| formula | functional | remark | areal ballistic conductance for transport normal to the (001) plane [×10¹⁵ S/m²] | areal ballistic conductance for transport normal to the (110) plane [×10¹⁵ S/m²] | areal ballistic conductance for transport normal to the (111) plane [×10¹⁵ S/m²] | ballistic conductance per area, mean over all planes [×10¹⁵ S/m²] |
|---|---|---|---|---|---|---|
| C15 Mo2Zr | PBEsol | not checked against measurements | 0.655 | 0.660 | 0.640 | 0.657 |